DFT results

Formula & Method & Ground-state charge for electron chemical potential at midgap [e] & Stable charge state, max. [e] & Minimum stable charge state [e] \\
\hline
vacancy of Se beside a vacancy of Se across the layer in free-standing monolayer 2H-MoSe2 & dielectric-dependent range-separated hybrid r2SCAN & 0.00 & 0.00 & -1 \\